First-principles data

When a neutral missing carbon atom (VC) (next to 2 Nb, 3 Ta and 1 Ti) in triclinic Ta3Nb2TiC6 (space group P-1) (cell size N_atoms = 24) is calculated with r²SCAN+SOC, the N(E) within ~0.4 eV of EF is 0.316 states/eV per atom.
We ran HSE06 on tetragonal PdCr2Te4 (space group I4_1/amd) and found that its N(E) within ~0.4 eV of EF is 0.438 states/eV per atom, its spin polarization around the Fermi energy is -22.85 % and its maximum local spin moment is 3.409 μB.
We ran HSE06 on rhombohedral TiAl (space group R-3m) (remark: doubtful: it includes the strain energy of another functional's geometry) and found that its formation energy per atom is -0.1 eV atom⁻¹. Measurements on TiAl (P4/mmm) find a formation enthalpy of -75 kJ/mol.
We ran MACE-MPA-0 (machine-learned potential) on orthorhombic RbICl (space group Cmcm) and found that its mean atomic volume is 49 A^3/atom.